DFT results

LDA gives HfNi2Si2 [No. 139] (uniaxially strained by +2% along [001], zero transverse strain) a computed band gap of 0.00 eV.